Computed values

Task: estimate the HSE06-D3//r2SCAN+rVV10 result for N2 adsorbed on α-quartz SiO2(0001) with 9.7 geminal silanols per nm² (coverage 0.70 per nm², intact) (remark: the same calculation in r2SCAN+rVV10 missed its lab check).
Answer: adsorption energy (negative if bound) -0.13 eV

Q: What does HSE06-D3//r2SCAN+rVV10 give for Al(NMe2)3 adsorbed on Si(100)-(2×1), with one OH and one H on each dimer, and every OH on the same side of the row (associative (non-dissociative) adsorption at 0.85 nm⁻²) (remark: not checked against measurements; counts from the monomer, though the vapour can be largely dimers; at best metastable, as a reacted form is lower in r2SCAN+rVV10)?
A: The adsorption energy (negative if bound) is -1.56 eV.

Task: estimate the ωB97M-V//r2SCAN+rVV10 result for N2 adsorbed on OH-terminated amorphous HfO2 (6.7 OH nm⁻²) (associative (non-dissociative) adsorption at 0.84 nm⁻²) (remark: not checked against measurements; one small patch, and a learned potential made the glass).
Answer: adsorption energy (negative if bound) -0.31 eV

Task: estimate the r2SCAN+rVV10//rev-vdW-DF2 result for NH3 adsorbed on Ru(0001) precovered with 1.9 (Cp) per nm² (1.59 nm² cell) (remark: the same calculation in rev-vdW-DF2 missed its lab check on clean surfaces).
Answer: adsorption energy (negative if bound) -0.93 eV

Task: estimate the r2SCAN+rVV10 result for MeOH adsorbed on bare cubic TaN(100), distorted (associative (non-dissociative) adsorption at 0.65 nm⁻²) (remark: this method missed its lab check; the thin slab distorts; the surface is metastable, as it has a lower form).
Answer: adsorption energy (negative if bound) -1.24 eV

Q: What does RPBE//rev-vdW-DF2 give for MoCl5 adsorbed on O-precovered Mo(110) with 6.2 O atoms per nm² (slab cell with a surface area of 1.12 nm²) (remark: the same calculation in rev-vdW-DF2 missed its lab check on clean surfaces; the layer rearranges into a higher form than its reference, and a lower one may exist; it may split as it lands)?
A: The adsorption energy (negative if bound) is -3.02 eV.

Task: estimate the RPBE-D3//r2SCAN+rVV10 result for AsEt3 adsorbed on hydroxylated α-Al2O3(0001), with 15.3 bridging OH per nm² (associative (non-dissociative) adsorption at 0.73 nm⁻²) (remark: not checked against measurements).
Answer: adsorption energy (negative if bound) -0.75 eV

Q: What does ωB97M-V//r2SCAN+rVV10 give for N-adsorbed freestanding monolayer MoS2 (surface concentration 0.72E14 cm-2) (remark: not checked against measurements)?
A: The adsorption energy (negative if bound) is -0.69 eV and the adsorption energy (against half a free N2 molecule) is 4.32 eV.

Q: What does optB88-vdW//rev-vdW-DF2 give for NH3 on the Si/Ti-terminated (0001) surface of Ti5Si3 (remark: the same calculation in rev-vdW-DF2 missed its lab check; the program warned about an electronic state)?
A: The adsorption energy (negative if bound) is -1.26 eV.

Task: estimate the r2SCAN+rVV10 result for AlCl3 adsorbed on bare NiSi(010), in the setting Pnma, whose b is the shortest axis (coverage 0.89 per nm², intact) (remark: not checked against measurements; the thin slab distorts; counts from the monomer, though the vapour can be largely dimers; the surface is metastable, as it has a lower form).
Answer: adsorption energy (negative if bound) -2.25 eV

Task: estimate the HSE06-D3//r2SCAN+rVV10 result for AlCl3 adsorbed on the hydroxylated (010) surface of β-Ga2O3 bearing 5.8 terminal OH/nm² and 5.8 bridging OH/nm² (associative (non-dissociative) adsorption at 0.73 nm⁻²) (remark: not checked against measurements; counts from the monomer, though the vapour can be largely dimers; at best metastable, as a reacted form is lower in r2SCAN+rVV10).
Answer: adsorption energy (negative if bound) -2.63 eV

Task: estimate the RPBE-D3//r2SCAN+rVV10 result for CH3F on β-Si3N4(0001) with surface coverages of 6.0 NH2/nm² and 6.0 NH/nm² (associative (non-dissociative) adsorption at 0.67 nm⁻²) (remark: not checked against measurements).
Answer: adsorption energy (negative if bound) -0.26 eV

Task: estimate the rev-vdW-DF2//r2SCAN+rVV10 result for AlCl3 adsorbed on H-terminated Ge(110), with one H on each top Ge atom (associative (non-dissociative) adsorption at 0.74 nm⁻²) (remark: not checked against measurements; counts from the monomer, though the vapour can be largely dimers).
Answer: adsorption energy (negative if bound) -0.72 eV